First-principles data

According to r²SCAN+rVV10, a neutral Ge atom on Si's site in H-covered Si(001)-2×1, strained by −1.5% in its plane (2.29 nm² cell) (remark: this method missed its lab check) has a layer-9-to-layer-6 segregation energy, negative values favour segregation of 0.00 eV.
At the r2SCAN meta-GGA level, Cl-doped amorphous In-Ga-O (one Cl_O, In:Ga = 1:2) (charge +1, as a chloride ion, with Cl bonded to Ga at 2.19 Å, Ga at 2.34 Å) (remark: a learned potential made the glass) shows a highest local vibrational mode frequency of the defect (harmonic, frozen host) of 377 cm^-1 and a QTAIM charge of that Cl atom of -0.63 e.